Simulation summary

We ran DFT (PBE) on CoCu [P-6m2] ((10-10)-plane biaxial strain: +1.5%) and found that its DOS near E_F (about ±0.2 eV) is 0.873 states/eV per atom, its ⟨v_F⟩ is 3.544 10⁵ m/s, its electron spin polarization in an energy window around E_F is -62.86 % and its maximum local spin moment is 1.712 Bohr magnetons.